{"compound": "CaLaMn2O6", "space_group": "Pmn21", "method": "r²SCAN+U", "worst-axis ρ0λ [×10⁻¹⁶ Ω m²]": 32.4, "spin polarisation of the current [%]": 100}
{"compound": "Rb2AuH3", "space_group": "C2/c", "method": "HSE06", "calculated band gap [eV]": 1.83}
{"compound": "Ni2TlCs2F7", "space_group": "I4/mmm, tetragonal", "method": "r²SCAN+U", "hole effective mass in the ab plane [m0]": 1.5}
{"compound": "AuInAs2", "space_group": "P2/m", "method": "r²SCAN", "absorptive part of the interband relative permittivity at 3 eV": 14, "absorptive part of the interband relative permittivity at 5 eV": 4.9}